[DFT-PBEsol] Bi3SbTe6, atomically thin sheet: energy of formation = -0.16 eV per atom
[DFT-PBE] Li2PbGeS4 in C2/m: energy of formation = -0.64 eV per atom
[MS2] hexagonal manganese indium antimonide Mn6InSb in P-6m2, No. 187, spins ferromagnetic (remark: doubtful: it includes the strain energy of another functional's geometry): energy of formation = 0.07 eV per atom
[DFT-PBE] rhombohedral TaSi4C5 in R3m, No. 160: energy of formation = -0.12 eV per atom
[PET-OMat-S (machine-learned potential)] orthorhombic hafnium titanium carbide Hf4TiC5 in Immm, No. 71: energy of formation = -0.95 eV per atom
[MACE-MPA-0 (machine-learned potential)] hexagonal sodium gold niobium oxide Na2AuNbO4 in P-6m2, No. 187: energy of formation = -1.57 eV per atom
[PBE+D3(BJ)] monoclinic zirconium platinum sulfide ZrPtS4 in P2/c, No. 13: energy of formation = -0.98 eV per atom
[MACE-MPA-0 (machine-learned potential)] hexagonal molybdenum rhenium selenide MoReSe4 in P-6m2, No. 187 (remark: doubtful: it includes the strain energy of another functional's geometry): energy of formation = -0.35 eV per atom
[SCAN] trigonal Mo4S5SeTe2 in P3m1, No. 156 (remark: doubtful: it includes the strain energy of another functional's geometry): energy of formation = -0.72 eV per atom
[PET-OMat-S+D3(BJ) (machine-learned potential)] Sc3In2N5 in C2/m: energy of formation = -1.20 eV per atom
[DFT (LDA)] monoclinic platinum zinc germanide Pt3Zn3Ge2 in Pm, No. 6 (remark: doubtful: it includes the strain energy of another functional's geometry): energy of formation = -0.34 eV per atom
[WC] orthorhombic SnGe2SiO8 in Cmmm, No. 65 (remark: doubtful: it includes the strain energy of another functional's geometry): energy of formation = -1.93 eV per atom
[DFT-PBEsol] monoclinic titanium niobium nickel silicide TiNbNi2Si4 in P2/m, No. 10 (remark: doubtful: it includes the strain energy of another functional's geometry): energy of formation = -0.52 eV per atom
[DFT-r2SCAN] tetragonal Fe2CoNi intermetallic in I4/mmm, No. 139 (remark: doubtful: it includes the strain energy of another functional's geometry): energy of formation = -0.03 eV per atom
[DFT-PBEsol] monoclinic zirconia (remark: doubtful: it includes the strain energy of another functional's geometry): energy of formation = -3.54 eV per atom [expt.: formation enthalpy -258.5 kcal/mol, or -3.737 eV/atom (monoclinic, 298 K)]
[PET-OMAD-S (machine-learned potential)] tetragonal Ca2AsH in P4/mmm, No. 123: energy of formation = -0.93 eV per atom
[AM05] rhombohedral CsTe2Se6 in R-3m, No. 166 (remark: doubtful: it includes the strain energy of another functional's geometry): energy of formation = -0.10 eV per atom
[vdW-DF-cx] trigonal copper gallium aluminum oxide Cu2GaAlO4 in P-3m1, No. 164: energy of formation = -1.80 eV per atom
[MACE-MPA-0 (machine-learned potential)] ZrCu2Hg in Fm-3m: energy of formation = -0.11 eV per atom
[DFT-r2SCAN] trigonal vanadium molybdenum nitride VMoN2 in P3m1, No. 156: energy of formation = -0.92 eV per atom
[DFT-PBE] monoclinic mercury manganese oxide Hg2Mn3O8 in C2/m, No. 12 (remark: doubtful: it includes the strain energy of another functional's geometry): energy of formation = -1.22 eV per atom
[DFT-r2SCAN] cubic Laves phase Zn2Hf: energy of formation = -0.25 eV per atom
[PET-OMAD-S+D3(BJ) (machine-learned potential)] tetragonal Ti2SiN4 in I-42d, No. 122: energy of formation = -1.36 eV per atom
[SevenNet-0 (machine-learned potential)] Li3AgAuCl5 in Imm2 (remark: doubtful: it includes the strain energy of another functional's geometry): energy of formation = -1.19 eV per atom